DFT results

zirconium osmium boride (ZrOsB) in #189 by DFT-r2SCAN => ρ 12.07 g/cm^3, E_compound − E_competing phases 44 meV per atom, E_coh per atom 7.37 eV atom⁻¹, electronic DOS g(EF) 0.26 per eV per atom
Na2BeP2 in P-421m by r2SCAN+rVV10 => ρ 2.30 g/cm^3, E_compound − E_competing phases 126 meV per atom, E_coh per atom 3.08 eV atom⁻¹
NaMnAs in P4/nmm by DFT-r2SCAN => ρ 4.13 g/cm^3, E_coh per atom 3.07 eV atom⁻¹; vs experiment: density 4.09 g/cm³ (Cu2Sb type, measured density)
Ba2Mn3Sb2O2 in #139 by r2SCAN+rVV10 => ρ 6.14 g/cm^3, E_coh per atom 4.42 eV atom⁻¹, electronic DOS g(EF) 0.19 per eV per atom
Al2Se3 (aluminum selenide) in #9 by r2SCAN+rVV10 => ρ 3.89 g/cm^3, E_compound − E_competing phases 5 meV per atom, E_coh per atom 4.11 eV atom⁻¹; vs experiment: density 3.91 g/cm³ (monoclinic); Al2Se3 (phase not stated): cohesive energy 3.93 eV per atom (heats of formation)
potassium vanadium telluride (KVTe2) in #166 by DFT-PBE => ρ 4.79 g/cm^3, E_compound − E_competing phases 22 meV per atom, E_coh per atom 3.35 eV atom⁻¹, electronic DOS g(EF) 1.13 per eV per atom
Th2Rh9B6 in P6/mmm by DFT-r2SCAN => ρ 10.31 g/cm^3, E_compound − E_competing phases -1 meV per atom, E_coh per atom 6.48 eV atom⁻¹, electronic DOS g(EF) 0.23 per eV per atom
BaFe2O4 (barium monoferrite) in #44 by r2SCAN+U => ρ 4.69 g/cm^3; vs experiment: BaFe2O4 (hexagonal, P63/mmc): density 4.78 g/cm³ (298 K, X-ray)
vanadium chromium carbide (V2CrC2) in #63 by DFT-r2SCAN => ρ 6.28 g/cm^3, E_compound − E_competing phases 86 meV per atom, E_coh per atom 6.01 eV atom⁻¹, electronic DOS g(EF) 0.55 per eV per atom
intermetallic NiPd3 in #139 by DFT-PBE => ρ 10.91 g/cm^3, E_compound − E_competing phases 23 meV per atom, E_coh per atom 3.95 eV atom⁻¹, electronic DOS g(EF) 1.61 per eV per atom
calcium magnesium gallium nitride (CaMg2GaN3) in #186 by DFT-r2SCAN => ρ 3.77 g/cm^3, E_coh per atom 4.12 eV atom⁻¹
calcium manganese oxide (CaMnO2) in #166 by DFT-r2SCAN => ρ 4.33 g/cm^3, E_compound − E_competing phases 46 meV per atom, E_coh per atom 5.26 eV atom⁻¹
TiCoB in P-62m by DFT-r2SCAN => ρ 6.44 g/cm^3, E_compound − E_competing phases 17 meV per atom, E_coh per atom 5.88 eV atom⁻¹, electronic DOS g(EF) 0.27 per eV per atom
potassium manganese bromide (K2MnBr6) in #128 by r2SCAN+rVV10 => ρ 3.90 g/cm^3, E_compound − E_competing phases -31 meV per atom, E_coh per atom 2.93 eV atom⁻¹
FeMoO3(AsO4) in R3 by DFT-r2SCAN => ρ 3.43 g/cm^3, E_compound − E_competing phases 27 meV per atom, E_coh per atom 4.98 eV atom⁻¹
europium niobium boride (EuNbB4) in #65 by DFT-r2SCAN => ρ 7.01 g/cm^3, E_compound − E_competing phases 152 meV per atom, E_coh per atom 6.03 eV atom⁻¹, electronic DOS g(EF) 0.61 per eV per atom
ZrCo4P2 in P42/mnm by DFT-r2SCAN => ρ 7.70 g/cm^3, E_compound − E_competing phases 73 meV per atom, E_coh per atom 5.17 eV atom⁻¹, electronic DOS g(EF) 0.53 per eV per atom
NiF3 (nickel trifluoride) in #148 by r2SCAN+U => ρ 4.49 g/cm^3, E_compound − E_competing phases -94 meV per atom
rubidium manganese fluoride (RbMnF5) in #83 by r2SCAN+U => ρ 3.42 g/cm^3, E_compound − E_competing phases 53 meV per atom
LuOF in Pca21 by DFT-r2SCAN => ρ 8.97 g/cm^3, E_compound − E_competing phases 12 meV per atom, E_coh per atom 6.82 eV atom⁻¹
full-Heusler Ru2TiAl by DFT-PBE => ρ 8.15 g/cm^3, E_compound − E_competing phases -46 meV per atom, E_coh per atom 6.30 eV atom⁻¹, electronic DOS g(EF) 0.94 per eV per atom
ScCrO3 (scandium chromite) in #148 by r2SCAN+rVV10 => ρ 4.55 g/cm^3, E_compound − E_competing phases 53 meV per atom, E_coh per atom 6.45 eV atom⁻¹
copper gold oxide (CuAuO2) in #14 by DFT-r2SCAN => ρ 9.98 g/cm^3, E_compound − E_competing phases 105 meV per atom, E_coh per atom 3.63 eV atom⁻¹, electronic DOS g(EF) 0.28 per eV per atom
OsAsTe in #14, nonmagnetic calculation by DFT-r2SCAN => ρ 10.82 g/cm^3, E_coh per atom 4.69 eV atom⁻¹; vs experiment: OsAsTe (arsenopyrite type, P21/c): density 10.99 g/cm³ (298 K, X-ray density)
sodium ruthenium phosphide (NaRu4P4) in #129 by r2SCAN+rVV10 => ρ 6.26 g/cm^3, E_compound − E_competing phases 61 meV per atom, E_coh per atom 5.28 eV atom⁻¹, electronic DOS g(EF) 0.37 per eV per atom
Mn2VO4 in Imma by r2SCAN+U => ρ 4.69 g/cm^3, E_compound − E_competing phases 17 meV per atom
ZnGeO3 (zinc metagermanate) in #39 by DFT-r2SCAN => ρ 4.14 g/cm^3, E_compound − E_competing phases 77 meV per atom, E_coh per atom 4.47 eV atom⁻¹
barium vanadium oxide (BaVO3) in #221 by DFT-r2SCAN => ρ 6.44 g/cm^3, E_compound − E_competing phases 77 meV per atom, E_coh per atom 6.00 eV atom⁻¹, electronic DOS g(EF) 0.30 per eV per atom
TlBa2TaO6 in I4/m by r2SCAN+rVV10 => ρ 8.49 g/cm^3, E_coh per atom 5.97 eV atom⁻¹
Ca4PtO6 in R-3c by DFT-r2SCAN => ρ 5.34 g/cm^3, E_compound − E_competing phases 5 meV per atom, E_coh per atom 5.40 eV atom⁻¹
NiCoFe2Se8 in P2/m by r2SCAN+rVV10 => ρ 7.00 g/cm^3, E_compound − E_competing phases 24 meV per atom, E_coh per atom 3.77 eV atom⁻¹, electronic DOS g(EF) 0.20 per eV per atom
BiIBr3 in #22 by DFT-r2SCAN => ρ 4.23 g/cm^3, E_compound − E_competing phases 45 meV per atom, E_coh per atom 2.13 eV atom⁻¹